hexagonal La2O3, La-site Zr (Zr_La), charge 0, spin 1/2, about Cs symmetry, nucleus: Zr with 5 O at 2.06 to 2.17 Å, part of the defect and with the most spin by DD-PBE0 on HSE06 geometries (remark: this charge is never the stable one) => Voronoi spin population of the atom 0.313 electrons
beta-Ga2O3 in C2/m, #12, O-site C adjacent to Ga-site Sn (C_O–Sn_Ga), charge 0, spin 1/2, on the Ga site with 6 O at a mean 2.00 Å and the O site with 3 Ga at a mean 1.87 Å, about Cs symmetry, nucleus: C with 2 Ga at 1.87 Å and 1 Sn at 2.01 Å, part of the defect and with the most spin by r2SCAN on HSE06 geometries (remark: this charge is never the stable one) => Voronoi spin population of the atom 0.821 electrons
wurtzite GaN in P6_3mc, #186, Ga-site Mo (Mo_Ga), charge +2, spin 1/2, about Cs symmetry, nucleus: Mo with 4 N at 1.90 to 1.93 Å, part of the defect and with the most spin by HSE06 hybrid DFT => Voronoi spin population of the atom 0.756 electrons, s contribution to the site's PAW-sphere spin magnetisation 0.004 electrons, p-orbital spin population in the atom's PAW sphere -0.003 electrons, integrated d spin density inside the atomic PAW sphere 0.696 electrons
zinc-blende GaAs, Ga-site Zn adjacent to an As vacancy defect (Zn_Ga–Vac_As), charge +1, spin 1/2, about Cs symmetry, nucleus: As with 4 Ga at 2.45 to 2.46 Å, 6.19 Å from the atom with the most spin by HSE06 hybrid DFT (remark: this charge is never the stable one) => Voronoi spin population of the atom 0.012 electrons, s contribution to the site's PAW-sphere spin magnetisation 0.001 electrons, p-orbital spin population in the atom's PAW sphere 0.006 electrons
monoclinic HfO2 in P2_1/c, #14, Hf-site Nb adjacent to an interstitial H atom (Nb_Hf–H_i), charge -1, spin 1/2, about C1 symmetry, nucleus: Hf with 7 O at 2.01 to 2.27 Å, 3.9 Å from the atom with the most spin by DD-PBE0 on HSE06 geometries => Voronoi spin population of the atom 0.005 electrons
rutile (TiO2), Ti-site Co (Co_Ti), charge +1, spin 1, about C1 symmetry, nucleus: Ti with 6 O at 1.82 to 2.17 Å, 2.17 Å from the atom with the most spin by DD-PBE0 on HSE06 geometries (remark: this charge is never the stable one) => Voronoi spin population of the atom -0.013 electrons
HfZrO4 in Pc, La on Zr's site next to Ti on Hf's site, polar orthorhombic phase, Hf and Zr in alternate (001) planes, charge -2, spin 1/2, about C1 symmetry, nucleus: La with 8 O at 2.21 to 2.83 Å, part of the defect, 3.58 Å from the atom with the most spin by r2SCAN on HSE06 geometries => Voronoi spin population of the atom 0.004 electrons
monoclinic ZrO2 in P2_1/c, #14, O-site N adjacent to O-site N (N_O–N_O), charge +2, spin 1, on the O site with 3 Zr at a mean 2.09 Å and the O site with 3 Zr at a mean 2.09 Å, about C1 symmetry, nucleus: Zr with 5 O at 2.03 to 2.17 Å and 2 N at 2.23 to 2.38 Å, 2.23 Å from the atom with the most spin by DD-PBE0 on HSE06 geometries (remark: the ground state is unsure) => Voronoi spin population of the atom 0.098 electrons
tetragonal TiSrO3, Ti-site Mo (Mo_Ti), charge -1, spin 3/2, about C4h symmetry, nucleus: Ti with 6 O at 1.88 to 1.99 Å, 3.9 Å from the atom with the most spin, mean of 6 alike by PBEsol on HSE06 geometries (remark: some of the distortion may be the host's own) => Voronoi spin population of the atom 0.111 electrons
zinc-blende SiC, Si-site Mn (Mn_Si), 3C polytype, charge +1, spin 1, about Td symmetry, nucleus: Si with 4 C at 1.88 to 1.89 Å, 5.35 Å from the atom with the most spin, mean of 12 alike by r2SCAN on HSE06 geometries (remark: may be spin-contaminated) => Voronoi spin population of the atom 0.000 electrons
cubic GaP, Ga-site Si adjacent to a Ga vacancy defect (Si_Ga–Vac_Ga), charge -1, spin 1/2, about C1 symmetry, nucleus: Si with 4 P at 2.22 to 2.30 Å, part of the defect, 4.54 Å from the atom with the most spin by DD-PBE0 on HSE06 geometries => Voronoi spin population of the atom 0.000 electrons
HfSiO4 in I4_1/amd, #141, O-site F adjacent to an O vacancy defect (F_O–Vac_O), charge 0, spin 1/2, about Cs symmetry, nucleus: O with 1 Si at 1.63 Å and 2 Hf at 2.12 to 2.25 Å, 3.03 Å from the atom with the most spin, mean of 2 alike by r2SCAN on HSE06 geometries (remark: this charge is never the stable one) => Voronoi spin population of the atom 0.054 electrons
diamond-cubic Ge, substitutional Fe (Fe_Ge), at the measured lattice, charge -2, spin 2, about D2d symmetry, nucleus: Ge with 4 Ge at 2.45 Å, 7.99 Å from the atom with the most spin, mean of 8 alike by r2SCAN on HSE06 geometries => Voronoi spin population of the atom 0.008 electrons
zinc-blende Si0.5Ge0.5, Si-site Ag (Ag_Si), an ordered alloy, charge 0, spin 1/2, about Cs symmetry, nucleus: Si with 4 Ge at 2.40 to 2.42 Å, 2.4 Å from the atom with the most spin, mean of 2 alike by PBEsol on HSE06 geometries (remark: not the lowest state that a search found; not HSE06's ground state; may be spin-contaminated; sensitive to the k-mesh) => Voronoi spin population of the atom 0.004 electrons
zinc-blende InP in F-43m, #216, antisite P on the In sublattice adjacent to In-site Si (P_In–Si_In), charge +2, spin 1/2, about Cs symmetry, nucleus: In with 4 P at 2.54 to 2.63 Å, 6.7 Å from the atom with the most spin by r2SCAN on HSE06 geometries => Voronoi spin population of the atom 0.025 electrons
rutile SnO2 in P4_2/mnm, #136, O-site N adjacent to O-site N (N_O–N_O), charge +1, spin 1/2, about C1 symmetry, nucleus: Sn with 5 O at 2.05 to 2.07 Å and 1 N at 2.23 Å, 3.24 Å from the atom with the most spin by DD-PBE0 on HSE06 geometries (remark: this charge is never the stable one) => Voronoi spin population of the atom 0.028 electrons